gas-phase reaction B(NMe2)(OiPr)2 → B(NMe2)(OiPr) + OiPr / a collision-limit estimate on r2SCAN-D4//PBE0-D3(BJ) (remark: not checked against measurements) / upper-bound log10 k(p→∞) at 200 °C, with k in s⁻¹ -34.0 / upper-bound log10 k(p→∞) at 300 °C, with k in s⁻¹ -24.4 / upper-bound log10 k(p→∞) at 400 °C, with k in s⁻¹ -17.6
α-quartz silicon dioxide in P3221, No. 154, Si-site Bi, global-minimum configuration found for each charge state / hybrid DFT (HSE06) (remark: a doubtful state; not checked against measurements) / acceptor ionization energy (0/−) 3.23 eV / shift per unit pressure of the (0/-1) defect level measured from the valence band edge, E_T − E_V 77 meV/GPa / ∂(E_CBM − ε(0/-1))/∂P 28 meV/GPa
low-density a-InGaZnO4 (ρ = 4.75 g/cm³), O atom (bonded to 2 In and 2 Zn at 2.00 to 2.25 Å), pristine, quenched model 5 / HSE06 on r2SCAN geometries (remark: such values missed their lab check; a learned potential made the glass) / oxygen-17 quadrupolar coupling C_Q -2.01 MHz
amorphous indium-gallium-zinc oxide with a cation ratio of In:Ga:Zn = 3:1:2 / hybrid DFT (HSE06) (remark: a learned potential made the glass; this method's gaps are too narrow, to judge by measurements; larger cells give narrower gaps) / computed E_g including tail states 2.19 eV